Simulation summary

Crystal & Case & Theory & Mean bond length from As to the ligand's carboxyl O [Å] & Mean bond length from As to oxo [Å] & Mean bond length from As to hydroxide [Å] & Number of hydrogen bonds donated to the outer waters & Number of hydrogen bonds accepted from the outer waters \\
\hline
monoanion [AsO(C2H3O2)2(OH)2]⁻ in water solution & trigonal bipyramidal, singlet, ligand bound by 2 carboxyl O; ligand, in any protonation state: acetate & B3LYP-D4/C-PCM with 12 explicit outer waters & 1.958 & 1.666 & 1.746 & 0.00 & 6 \\